## La5 Sn11 [Immm]
r²SCAN results
volume: 29.6 Å³ per atom

## C4H18N2O9P2Zn [P-1]
r²SCAN+rVV10 results
gap slope with pressure: 134 meV/GPa
calculated gap slope with log volume: -3.73 eV
calculated least direct gap slope with log volume: -3.83 eV
hydrostatic bulk modulus: 28.0 GPa

## BaAu2Sn [R-3m]
r²SCAN results
width of hyperbolic range: 0.29 eV
mean interband ε2 from 800 to 2500 nm: 27

## Ga16 Pt7 Zr6 [Fm-3m]
r²SCAN results
volume: 16.6 Å³ per atom

## Ga3 Pt7 [C2/m]
r²SCAN results
elastic constant (C46): -5.5 GPa

## B6 Rh12 Sr1 [R-3m]
r²SCAN results
resistivity times mean free path along worst axis: 14.7 ×10⁻¹⁶ Ω m²

## SrLaCuTe2S [Cmcm]
r²SCAN+rVV10 results
density: 5.72 g/cm³

## Ge3 Pd6 Sr2 [P-62m]
r²SCAN results
states at the Fermi level: 0.38 per eV per atom

## Ni4Pt5 [C2/m]
r²SCAN results
mean Bader basin volume (Ni): 10.1 Å³
mean Bader basin volume (Pt): 16.1 Å³

## Ge1 Pb2 S4 [P21/c]
r²SCAN shifted to the HSE06 gap with spin–orbit coupling results
refractive index at long wavelengths: 2.80
electronic permittivity: 7.81
refractive index at 589 nm: 3.11
birefringence at long wavelengths: 0.163
birefringence at 589 nm: 0.248
onset of direct absorption at 1 per μm: 2.63 eV

## Ag4 Ga1 Mg2 [P1]
r²SCAN results
mean Bader basin volume (Mg): 6.8 Å³
mean Bader basin volume (Ag): 23.1 Å³
mean Bader basin volume (Ga): 18.6 Å³

## Fe2 Ge1 Ni8 [C2/m]
r²SCAN results
magnetisation: 1.01 T
spin polarisation at Fermi level: -49 %